First-principles data

ordered Hf$_{0.5}$Zr$_{0.5}$O$_{2}$ (space group Pc), Al-F pair (Al$_\text{Hf}$–F$_\text{O}$), polar orthorhombic phase, Hf and Zr in alternate (001) planes, charge +1, spin 1/2, on the O site with 2 Hf and 1 Zr at a mean 2.11 Å, about C1 symmetry, nucleus: F with 1 Hf at 2.08 Å and 1 Zr at 2.21 Å, part of the defect, 2.61 Å from the atom with the most spin / PBEsol on HSE06 geometries (remark: a lower, rearranged state exists; in a test radical the isotropic part was over 25% off the all-electron value) / ¹⁹F isotropic hfc constant: -5.02 MHz / axial component b of the fluorine-19 hyperfine interaction (A∥ = a$_{iso}$ + 2b): 13.3 MHz
4H-SiC (space group P63mc), F on C's site next to Sc on Si's site, 4H polytype, charge -1, spin 1/2, on the hexagonal site of Si and the quasi-cubic site of C, about Cs symmetry, nucleus: F with 1 Si at 1.61 Å and 1 Sc at 2.02 Å, part of the defect, 2.02 Å from the atom with the most spin / r2SCAN on HSE06 geometries (remark: in a test radical the isotropic part was over 25% off the all-electron value) / ¹⁹F isotropic hfc constant: 97.0 MHz / axial component b of the fluorine-19 hyperfine interaction (A∥ = a$_{iso}$ + 2b): 52.3 MHz